Task: estimate the HSE06-D3(BJ)//r2SCAN+rVV10 result for the etch step (*N)2SiF2 + Cl(g) → (*N)SiClF2 + *N• (Cl• breaking the Si-N back bond, from the Si side; once the site has reacted with 1 HF) on amorphous Si3N4 with 4.3 F and 4.3 NH per nm² (initial Si site coordination: 2 F at 1.58/1.58 Å + 2 N at 1.73/1.74 Å, A_cell = 1.16 nm²) (remark: this method missed its lab check on barriers; a barrierless path may exist; a higher saddle may lie on the way; a lower path may exist; any barrier to the etchant's arrival is left out; its edge-sharing tetrahedra may be unusually reactive; one patch of a glass that a learned potential made; one site of one small amorphous model; semilocal DFT tends to lower or remove radicals' barriers; the saddle covers only a later part of the step; the surface is metastable, as it has a lower form).
Answer: reaction barrier with respect to the adsorbed reactant 0.97 eV

Q: What does r2SCAN+rVV10 give for the etch step *InF3 + HF(g) → *InF3-F + H (on 1 O) (HF splitting its H-F bond) on fluorinated bixbyite In2O3(111), with 10.1 F per nm² (at a site with one In that starts bonded to O at 2.09, O at 2.17, O at 2.29, F at 2.11, F at 2.16 and F at 2.24 Å, 1.78 nm² cell) (remark: not checked against measurements; a barrierless path may exist; a higher saddle may lie on the way; a lower path may exist; a surface atom is also pulled from its site; the surface has many forms, and lower ones may exist)?
A: The reaction barrier measured from the adsorbed initial state is 1.30 eV, the transition-state energy minus the sum of the isolated reactant energies is 0.31 eV and the energy barrier for the reverse reaction is 0.63 eV.

Q: What does rev-vdW-DF2//r2SCAN+rVV10 give for the etch step *Ga + *OH + HCl(g) → *Ga-Cl + H2O(g) (HCl turning OH into H2O) on GaAs(110) terminated by one OH per top Ga and one H per top As (A = 1.35 nm² per surface cell) (remark: not checked against measurements; a higher saddle may lie on the way; the saddle covers only a later part of the step; the surface is metastable, as it has a lower form)?
A: The activation energy from the initial state is 0.12 eV, the relative energy of the transition state, with the separated reactants as zero is -0.73 eV and the overall barrier including desorption (largest rise from any state to a later one) is 0.50 eV.

Q: What does HSE06-D3(BJ)//r2SCAN+rVV10 with a ωB97M-V cluster correction give for the etch step H2O2(g) → H2O (near the surface, with no covalent bond to it) + O (on the site's own Ge and its neighbour Si), with the surface's Ge-Si (the named bond) parted (the first reaction of H2O2 near the Ge-Si dimer bond of (*Si)2(*SiH)GeH) on Si0.5Ge0.5(100)-(2×1), with one H on each dimer atom (near the site: one Si atom starts bonded to H at 1.49, Ge at 2.38, Ge at 2.39, Ge at 2.44 Å, 1.22 nm² cell) (remark: r2SCAN+rVV10 missed its lab check on barriers; another bond may react more easily; one random arrangement of the alloy)?
A: The reaction barrier with respect to the adsorbed reactant is 1.31 eV, the relative energy of the transition state, with the separated reactants as zero is 1.07 eV, the energy barrier for the back reaction is 5.87 eV and the effective barrier, defined as the largest rise from any state to a later state is 1.31 eV.